First-principles data

Formula	Symmetry	System	Functional	Remark	Specific surface energy [J m⁻²]
trigonal Cu2AsBr(11-20) slab	P3m1	film thickness 3.5 Å	PBEsol	-	0.30
W4Mo	R-3m	(0001) surface, 9.1 Å film	MACE-MPA-0 (machine-learned potential)	-	3.92
FeB-type HfSi	Pnma	(001) surface, 15.6 Å film	r2SCAN	doubtful: it includes the strain energy of another functional's geometry	2.51
AlPS4	I-4	(100) surface, 8.3 Å film	LDA	doubtful: it includes the strain energy of another functional's geometry	0.47
(010) TiPdSi$_2$ surface	P2$_1$/m, #11	7.0 Å film	vdW-DF-cx	doubtful: it includes the strain energy of another functional's geometry	1.74
(110) TiMoN surface	I4$_1$md, #109	5.9 Å film	PBEsol	-	2.95
(001) Ni$_3$Sn$_4$ surface	C2/m, #12	9.9 Å film	PET-OMat-S (machine-learned potential)	-	0.84
(001) CrGeTe$_2$ surface	Pnnm, #58	4.1 Å film	PET-OMat-S (machine-learned potential)	-	0.17